formula & symmetry & system & method & remark & result \\
\hline
rhombohedral Ag2PbSnCl6 & No. 146 & neutral vacant Ag site (site 1 of 2), 30-atom cell & DFT (r2SCAN) & - & mean outward relaxation of the nearest neighbours around the defect 0.149 Å; maximum atomic displacement in the host lattice 0.450 Å \\
orthorhombic In4GaB2As7 & No. 44 & neutral vacant As site (next to 4 In), 28-atom cell & DFT (r2SCAN) & - & mean outward relaxation of the nearest neighbours around the defect -0.356 Å; maximum atomic displacement in the host lattice 0.539 Å \\
monoclinic In7P3AsSb3 & No. 8 & neutral P antisite on the In site (site 6 of 7), 42-atom cell & DFT (r2SCAN) & - & mean outward relaxation of the nearest neighbours around the defect -0.107 Å; maximum atomic displacement in the host lattice 0.180 Å \\
monoclinic SrPd2Zn & No. 12 & neutral vacant Sr site (20-fold site), 36-atom cell & DFT (r2SCAN) & - & mean outward relaxation of the nearest neighbours around the defect -0.063 Å; maximum atomic displacement in the host lattice 0.753 Å \\
triclinic In4Ga3Te6Se & No. 2 & neutral vacant Te site (next to 2 Ga and 4 In), 28-atom cell & DFT (r2SCAN) & - & mean outward relaxation of the nearest neighbours around the defect -0.555 Å; maximum atomic displacement in the host lattice 2.986 Å \\
monoclinic MgCd2Te3 & No. 4 & neutral vacant Cd site (site 1 of 2), 24-atom cell & DFT (r2SCAN) & - & mean outward relaxation of the nearest neighbours around the defect -0.129 Å; maximum atomic displacement in the host lattice 0.158 Å \\
rhombohedral Cd6HgSe7 & No. 160 & neutral vacant Cd site (site 1 of 6), 42-atom cell & DFT (r2SCAN) & - & mean outward relaxation of the nearest neighbours around the defect -0.189 Å; maximum atomic displacement in the host lattice 0.290 Å \\
tetragonal TiNb4C4 & No. 87 & neutral Nb antisite on the Ti site, 36-atom cell & DFT (r2SCAN) & - & mean outward relaxation of the nearest neighbours around the defect 0.035 Å; maximum atomic displacement in the host lattice 0.036 Å \\
tetragonal Cd3Zn3S4Se2 & No. 115 & neutral vacant S site (site 2 of 2), 24-atom cell & DFT (r2SCAN) & - & mean outward relaxation of the nearest neighbours around the defect -0.212 Å; maximum atomic displacement in the host lattice 0.762 Å \\
tetragonal SrMg2AuGa & No. 107 & neutral Mg antisite on the Ga site, 25-atom cell & DFT (r2SCAN) & - & mean outward relaxation of the nearest neighbours around the defect 0.106 Å; maximum atomic displacement in the host lattice 0.166 Å \\
tetragonal La2Rh3AlSi4 & No. 115 & neutral vacant Si site (site 2 of 3), 30-atom cell & DFT (r2SCAN) & - & mean outward relaxation of the nearest neighbours around the defect -0.123 Å; maximum atomic displacement in the host lattice 0.124 Å \\
triclinic Y4Ni2InSn4 & No. 2 & neutral vacant Y site (16-fold site), 33-atom cell & DFT (r2SCAN) & - & mean outward relaxation of the nearest neighbours around the defect -0.023 Å; maximum atomic displacement in the host lattice 0.171 Å \\
trigonal Sc6PtTe2 & No. 157 & neutral vacant Sc site (12-fold site), 27-atom cell & DFT (r2SCAN) & - & mean outward relaxation of the nearest neighbours around the defect -0.090 Å; maximum atomic displacement in the host lattice 0.315 Å \\
tetragonal LiAgAl2S4 & No. 121 & neutral Al antisite on the Ag site, 40-atom cell & hybrid DFT (HSE06) & - & mean outward relaxation of the nearest neighbours around the defect 0.149 Å; maximum atomic displacement in the host lattice 0.203 Å \\
orthorhombic InBPAs & No. 25 & neutral P antisite on the As site, 32-atom cell & DFT (r2SCAN) & doubtful: the result may have an error that comes from the set-up or the analysis & mean outward relaxation of the nearest neighbours around the defect -0.091 Å \\
Ni5Ge3 & P63/mcm & neutral Ni vacancy (8-fold site), 32-atom cell & DFT (r2SCAN) & - & mean outward relaxation of the nearest neighbours around the defect -0.075 Å; maximum atomic displacement in the host lattice 0.111 Å \\